First-principles data

transition-state theory on r2SCAN+rVV10 run on bare Mo(110), H2O adsorbed on a full inhibitor layer of trimethoxy(propyl)silane (bound by Si(nPr)(OMe)3 → SiC5H13O2* + CH2O* + ½ H2; 2.0 per nm²), 1.54 nm² cell, gas at 10 Pa (remark: this method missed its lab check on layers' densities and losses) finished: lg θ_eq for molecular adsorption at 250 °C, with no reactions considered = -6.9
r2SCAN+rVV10 run on α-cristobalite SiO2(101) with 4.9 single silanols per nm², reaction O-H* + Si(OEt)4 → O-Si(OEt)3* + EtOH (first ligand exchange), 1.63 nm² cell finished: product-state bond length of the newly formed Si–O bond = 1.62 Å
r2SCAN on PBEsol geometries run on Mo2N (No. 141), randomly distributed substitutional O on N sites, 3.1 per 100 lattice sites, or 9% of the N sites (remark: the perfect host distorts too; even the perfect host changes shape in PBEsol, so it may not keep this structure) finished: N(E_F) = 0.56 states/(eV atom)
r2SCAN-D4//ωB97X-D3(BJ) run on gas-phase dissociative electron attachment e⁻ + Ru(PhEt)(dmbd) → Ru(dmbd)⁻ + PhEt, PhEt: ethylbenzene, dmbd: 2,3-dimethylbutadiene (remark: not checked against measurements) finished: thermochemical threshold at 0 K = 2.72 eV
r2SCAN on HSE06 geometries run on alpha-GaN, Ga vacancy (V_Ga), charge -1, spin 1, about Cs symmetry, nucleus: Ga with 4 N at 1.86 to 1.99 Å, 3.32 Å from the atom with the most spin, mean of 2 alike (remark: the isotropic part lacks core polarization; in a test radical the isotropic part was over 25% off the all-electron value) finished: isotropic hf interaction constant a of ⁶⁹Ga = -8.81 MHz, b(⁶⁹Ga) (axial hf term, A∥ = a + 2b) = -0.23 MHz
LAK on r2SCAN geometries run on non-crystalline In–Ga–Zn oxide with [In]:[Ga]:[Zn] = 4:1:1, H on metal at an O vacancy holding two H (charge 0) (remark: such values missed their lab check, which had only other elements; a learned potential made the glass; some sites include a lasting rearrangement of the glass) finished: ²H C_Q magnitude (mean of 8 sites) = 0.048 MHz, minimum magnitude of the ²H quadrupolar coupling constant C_Q over 8 sites = 0.017 MHz, maximum magnitude of the ²H quadrupolar coupling constant C_Q over 8 sites = 0.081 MHz, site-to-site variation in the absolute ²H quadrupole coupling constant C_Q (1σ, 8 sites) = 0.022 MHz
r2SCAN+rVV10 run on amorphous Si4O5N2, one triplet O2 molecule, at one cell's bottleneck, in a ring of 7 Si, 3 N and 4 O atoms, centred 2.1 Å from the nearest atom of the undisturbed glass, closest contact O to O 2.40 Å (remark: a learned potential made the glass; the search can miss sites where the gas takes an electron or reacts) finished: hopping distance for the barrier crossing = 7.3 Å, max net atomic shift over the hop (glass atoms only) = 0.1 Å, energy barrier for that single jump from its higher-energy side at coarser settings = 1.47 eV, activation energy for that single hop out of the deeper well (coarser computational settings) = 1.86 eV
r2SCAN on r2SCAN+rVV10 geometries run on amorphous Si44N62H26 (a model of SiN:H at 20 at.% H concentration), one Ne atom (remark: not checked against measurements; the glass is a bond-switching model) finished: median lowest-site insertion energy E_ins (5 cells, free-gas reference, negative = bound) = 0.05 eV
r2SCAN ΔSCF on r2SCAN+rVV10 geometries run on RuAl(110) (clean surface), C atom (in C10H9Ru; bonded to H, 2 C and Ru; one of 6 alike) of reacted RuCp2 (split into C10H9Ru (on Al and Ru) and H (on Ru)), coverage 1.00 per nm² (remark: its lab check passed, but had no case like this; other products may be lower) finished: C 1s core-electron binding energy (CEBE) from E_F on a scale anchored to one measured line = 284.63 eV
r²SCAN run on AlN (wurtzite), (0001) film at +1% biaxial strain (remark: the same calculation in HSE06 missed its lab check) finished: theoretical band gap = 4.7 eV
ωB97M-V//r2SCAN+rVV10 run on beta-ZrF4 (-111), reaction Zr(py)* + 4 F* → Zr vacancy + ZrF4(py)(g) (py = pyridine) at a top Zr atom (originally bonded to 6 F), 1.80 nm² cell (remark: not checked against measurements; a state may be metastable) finished: desorption energy of the volatile etch product = 2.88 eV
r²SCAN run on amorphous gallium-zinc oxide (1:5 Ga:Zn), Zn atom (bonded to 4 O at 1.96 to 2.10 Å), defect-free, quenched sample 1 (remark: such values missed their lab check; a learned potential made the glass) finished: QCC C_Q for Zn-67 = 26.4 MHz, η (EFG) = 0.11
RPBE//r2SCAN+rVV10 run on rearranged form of bare C54-TiSi2(001), after adsorbing 11.5 Cl per nm², removal of one surface atom as TiCl4(g), 1.57 nm² cell (remark: not checked against measurements; a rebuilt layer, which a real surface needn't reach; an upper bound) finished: lowest-energy removal cost among the sites examined, any ligands taken off the surface = -0.62 eV
HSE06 (partly with r2SCAN force constants) + T-matrix and Boltzmann transport run on 4H-SiC (P63mc), Se on C's site, 4H polytype, hexagonal (h) C site, neutral, 1e20 defects/cm³, averaged over directions (remark: the same calculation in r2SCAN missed its lab check; from a small supercell, whose images affect the defect strongly) finished: phonon thermal conductivity k_ph at 300 K for a Casimir length of 20 nm = 23.9 W m⁻¹ K⁻¹, phonon thermal conductivity k_ph at 300 K for a Casimir length of 100 nm = 47.4 W m⁻¹ K⁻¹, phonon thermal conductivity k_ph at 300 K for a Casimir length of 1000 nm = 79.8 W m⁻¹ K⁻¹
r2SCAN + spin-orbit coupling + Boltzmann transport with a constant mean free path run on CaAg2 (Imma), r2SCAN structure, axes a < b < c (remark: not checked against measurements) finished: three-axis average of the transverse orbital MR at a field-mean free path product of 100 T nm = 2.4 %, three-axis average of the transverse orbital MR at a field-mean free path product of 1000 T nm = 50 %, longitudinal Lorentz-force magnetoresistance Δρ/ρ_0 (three-axis mean, B × mean free path = 100 T nm) = 1.4 %, longitudinal Lorentz-force magnetoresistance Δρ/ρ_0 (three-axis mean, B × mean free path = 1000 T nm) = 22 %
rev-vdW-DF2 run on surface step NbBr5* + SiCl3* → NbBr4* + SiBrCl3* on the silicon-terminated (10-12) face of NbSi2 (remark: this method puts whole depositions too far uphill) finished: ΔE_rxn (species adsorbed separately) = 0.36 eV
GGA-PBEsol run on wurtzite-type AlN with gadolinium substituted on 33.3% of the cation sites, (0001) film at +3% biaxial strain, one quasi-random Al32Gd16N48 cell, uniform polarization reversal through the layered hexagonal structure (remark: not checked against measurements) finished: ferroelectric switching barrier = 201.2 meV per formula unit, energy difference between the reversed and initial states at fixed dopant positions = 1.3 meV per formula unit
LAK on r2SCAN geometries run on chlorine-doped β-Ga2O3 (C2/m) at a doping level of 6.3×10²⁰ cm⁻³ (1.11% of the oxygen sites), periodic array of neutral dopants, site beside 3 Ga (1 of them tetrahedral), at the undoped r2SCAN lattice, no spin-orbit coupling (remark: the same calculation in HSE06 missed its lab check) finished: theoretical bandgap shift of the undoped host with the same number of added electrons and a uniform compensating background = -0.003 eV, upward shift of the absorption onset energy (pristine host, same electron density, uniform neutralising background) = 0.826 eV, optical mass of the pristine host at the same free-electron density with compensating jellium = 0.393 m_0, Drude plasma frequency of the pristine host with the same electron concentration and a uniform compensating background = 1.49 eV
a collision-limit estimate on ωB97M-V//PBE0-D3(BJ) run on the gas-phase reaction Si(NH2)(NMe2)3 → Si(NH2)(NMe2)2 + NMe2 (remark: not checked against measurements) finished: log10 k_∞ (s⁻¹), upper bound, 200 °C = -25.4, log10 k_∞ (s⁻¹), upper bound, 300 °C = -17.3, log10 k_∞ (s⁻¹), upper bound, 400 °C = -11.6
LAK + Boltzmann transport with a constant mean free path run on LuNiSn4 (No. 65), r2SCAN structure, axes a < c < b (remark: the same calculation in r2SCAN missed its lab check; a component's sign depends on the scattering that is assumed; so anisotropic that a polycrystal's value can lie far from the mean) finished: ordinary Hall coefficient R_0 at 295 K in a weak field parallel to a (negative for electron-like carriers) = 4.16 ×10⁻¹⁰ m³/C, weak-field ordinary Hall coefficient at 295 K with the magnetic field along the b axis = 0.524 ×10⁻¹⁰ m³/C, low-field ordinary Hall coeff. (295 K, B ∥ c, n-type negative) = 6.67 ×10⁻¹⁰ m³/C, direction-averaged ordinary low-field Hall coefficient R_H at 295 K (negative for electrons) = 3.79 ×10⁻¹⁰ m³/C
transition-state theory on r2SCAN+rVV10 run on a single Mo adatom on Cu(111) with Si in a quarter of its top layer (remark: not checked against measurements; functionals disagree on its spin; the added element's arrangement is assumed) finished: jump rate per path along the easiest diffusion direction at 25 °C = 6.9e+06 s⁻¹, jump rate per path along the easiest diffusion direction at 100 °C = 8.7e+07 s⁻¹, jump rate per path along the easiest diffusion direction at 250 °C = 1.6e+09 s⁻¹, jump rate per path along the easiest diffusion direction at 400 °C = 8e+09 s⁻¹
r2SCAN+rVV10 run on bare (0001) face of ruthenium, tetrakis(dimethylamido)titanium adsorbed on a full inhibitor layer of acetic acid (bound by AcOH → C2H3O2* + ½ H2; 7.6 per nm²), less one molecule per cell,, 1.57 nm² cell (remark: not checked against measurements) finished: ΔE_ads for the molecularly adsorbed state (negative = stable) = -0.58 eV
RPBE//rev-vdW-DF2 run on cyclo[CCHCH(O)CHCHCH]* + O* → cyclo[CCH(O)CHCCHCH]* + OH* on W(110) finished: transition-state energy relative to the separately adsorbed reactants = 2.07 eV
HSE run on HfSiO4 (No. 141), migration of the Cl_O–V_O pair, path: the lowest for long-range travel, charge +3 (remark: a rival form or path lies close; not checked against measurements) finished: lowest eigenvalue of the saddle-point elastic dipole tensor relative to the orientation-averaged ground state (positive for lattice expansion) = -9.7 eV, intermediate principal component of the activation elastic dipole, saddle point minus orientation-averaged ground state (positive if it expands the crystal) = 8.5 eV, largest principal value of the saddle-point elastic dipole tensor relative to the orientationally averaged ground-state dipole tensor (positive for lattice expansion) = 18.1 eV
r²SCAN run on HfO2:(Y,F) in the polar Pca2₁ phase, 6.25% cation-site Y and 3.12% anion-site F, stress-free, one quasi-random Hf30Y2O62F2 cell, uniform polarization reversal with the polar and spacer layers swapping roles (remark: not checked against measurements; another path to the same state is lower) finished: ferroelectric switching barrier = 75.9 meV per formula unit
HSE06 (partly with r2SCAN force constants) + T-matrix and Boltzmann transport run on cubic diamond (C), substitutional Ir impurity (Ir_C), charge +1, no free-carrier scattering (remark: the same calculation in r2SCAN missed its lab check on dopants that give free carriers; from a small supercell, whose images affect the defect strongly) finished: κ_lat(300 K) at a defect concentration of 1×10¹⁷ cm⁻³ = 2570 W m⁻¹ K⁻¹, 300 K lattice thermal conductivity at a defect density of 1E18 cm-3 = 2380 W m⁻¹ K⁻¹, phonon contribution to the thermal conductivity at 300 K with 1 × 10¹⁹ defects per cm³ = 1610 W m⁻¹ K⁻¹, phononic thermal conductivity at 300 K with 1 × 10²⁰ defects per cubic centimeter = 511 W m⁻¹ K⁻¹
r²SCAN run on non-crystalline In–Ga–Zn oxide with [In]:[Ga]:[Zn] = 1:1:4, In atom (neighbours O at 2.08, 2.10, 2.12, 2.16 and 2.36 Å; H at 2.41 Å; nearest metal Ga at 3.06 Å; 2.41 Å from the defect) at interstitial H (charge 0; as H on metal; nearest metals Zn at 1.8 Å, Zn at 2.0 Å, In at 2.4 Å, Zn at 2.6 Å and In at 3.0 Å) (remark: a learned potential made the glass; the structure isn't a minimum in HSE06; this method's Ga and In couplings were 30 to 70% too small in two measured radicals; the isotropic part lacks core polarization; this form is never the stable one in HSE06) finished: ¹¹⁵In hyperfine tensor average (A_xx + A_yy + A_zz)/3 = -56.0 MHz, smallest-magnitude eigenvalue of the In-115 hyperfine matrix = -51.0 MHz, principal value of A(¹¹⁵In) with the second-largest magnitude = -58.0 MHz, ¹¹⁵In HFCC (largest-magnitude principal component) = -59.0 MHz
LDA run on Ti:ZrO2 in the antipolar Pbca phase, 3.12 cation% Ti, stress-free, one quasi-random Zr31TiO64 cell (remark: not checked against measurements) finished: theoretical band gap (counting any defect levels) = 3.1 eV
r²SCAN run on InGaZnO4 in the amorphous phase, O atom (bonded to 2 In, 1 Ga and 1 Zn; 3.43 Å from the defect) at an O vacancy holding two H (charge +2; as one H on metal and a hydroxyl; the missing O was bonded to 1 In, 1 Ga and 1 Zn; nearest metals Zn at 1.9 Å, Ga at 2.0 Å, In at 2.5 Å, Ga at 2.7 Å and Ga at 3.1 Å) (remark: not checked against measurements; a learned potential made the glass; without the cell's charged background, about 0.2 eV higher per unit of positive charge; with the core hole its sign may differ) finished: initial-state contribution to the O 1s binding energy shift from the average over O atoms in the defect-free film = 0.11 eV, initial-state contribution to the O 1s binding energy shift, referenced to the same atom with no defect present = 0.06 eV
HSE run on substitutional nitrogen impurity (N_O) in amorphous In-Ga-Zn-O of composition In:Ga:Zn = 2:3:1, at an O site originally bonded to Ga at 1.87 Å, In at 2.12 Å, In at 2.14 Å (remark: a learned potential made the glass; not checked against measurements, and a related check on crystals missed; the RPA puts such levels lower in energy; one site in one model) finished: E_c − ε(+1/−1) = 0.70 eV
r2SCAN on r2SCAN+rVV10 geometries run on bare Ir(111), surface Ir atom (bonded to 9 Ir, and to O of the adsorbate; 0.1 Å above the adsorbate-free surface's top heavy atom) beside intact adsorbed acetone, coverage 0.98 per nm² finished: net Bader charge of the iridium atom in the ground state = 0.15 e, Bader charge of Ir with the core hole (hole charge included) = -0.01 e
LAK on r2SCAN geometries run on amorphous In-Ga-Zn oxide (In:Ga:Zn = 2:1:3), O atom (of those within 4 Å) whose 1s level changes most at an O vacancy (charge 0) (remark: such values missed their lab check; a learned potential made the glass; some sites may ionize in a larger cell; some sites include a lasting rearrangement of the glass) finished: absolute value of C_Q(¹⁷O), averaged over 8 sites = 3.51 MHz, ¹⁷O C_Q magnitude (min of 8 sites) = 1.73 MHz, largest absolute ¹⁷O NQCC (C_Q) of 8 oxygen sites = 4.89 MHz, 1σ width of the distribution of oxygen-17 quadrupolar coupling (C_Q) magnitudes over 8 sites = 1.18 MHz